Computed values

At the DFT-HSE06 level, Cu_Ge in rutile germanium(IV) oxide (P42/mnm, No. 136) (charge +1, spin 2, about C2v symmetry, nucleus: Cu with 6 O at 1.90 to 1.98 Å, part of the defect and with the most spin) (remark: transition-metal guests' couplings missed their lab check; the orbital term is left out, and may be large) shows a dipolar ⁶³Cu hyperfine coupling A_dip (A∥ = A_iso + 2A_dip) of -8.33 MHz.